Calculated properties

2L MoS2 (3R, AbA/BcB), under a vertical pressure of 8 GPa, sites lettered from the bottom, anions in capitals | rev-vdW-DF2 with spin-orbit coupling (remark: not checked against measurements) | valence-band maximum (VBM) at Γ vs. vacuum above the slab -5.285 eV | contribution of layer 1 from the bottom to the valence band maximum 45 % | contribution of layer 2 from the bottom to the valence band maximum 55 % | conduction band minimum at K relative to the top vacuum level -4.637 eV | CBM weight on layer 1 from the bottom 100 % | CBM weight on layer 2 from the bottom 0.00 %
5-layer stack of WS2 in AbA BcB AbA BaB CbC stacking, sites lettered from the bottom, anions in capitals | DFT-LDA (remark: not checked against measurements) | valence band edge E_v relative to the vacuum above the top surface -5.177 eV | energy of the conduction band bottom with the top-side vacuum level set to zero -4.242 eV
3-layer stack of BN in Ab Ca Ac stacking, sites lettered from the bottom, anions in capitals | rev-vdW-DF2 with spin-orbit coupling (remark: not checked against measurements) | VB maximum position w.r.t. the vacuum above the slab (at 0.95 of the Γ→K segment) -6.038 eV | contribution of layer 1 from the bottom to the valence band maximum 1 % | contribution of layer 2 from the bottom to the valence band maximum 38 % | contribution of layer 3 from the bottom to the valence band maximum 61 % | E_CBM(M) − E_vac (top side) -1.701 eV | CBM weight on layer 1 from the bottom 30 %
5-layer stack of WSe2 in AbA BcB CaC AcA CaC stacking, sites lettered from the bottom, anions in capitals | rev-vdW-DF2 with spin-orbit coupling (remark: not checked against measurements) | valence-band maximum (VBM) at Γ vs. vacuum above the slab -5.050 eV | contribution of layer 1 from the bottom to the valence band maximum 2 % | contribution of layer 2 from the bottom to the valence band maximum 16 % | contribution of layer 3 from the bottom to the valence band maximum 39 % | contribution of layer 4 from the bottom to the valence band maximum 35 % | contribution of layer 5 from the bottom to the valence band maximum 8 %